Crystal; Case; Method; Remark; Fraction of the surface covered by the molecules' van der Waals spheres; Diameter of the widest opening [Å]; Mean height of the molecules' top atoms above the surface [Å]
amorphous HfO2 with 6.7 OH per nm²; inhibitor layer of benzoic acid (bound by PhCOOH + OH* → C7H5O2* + H2O), 1.19 nm² cell, 0.8 molecules per nm²; r²SCAN+rVV10; one patch of a glass that a learned potential made; 0.20; 8.4; 4.8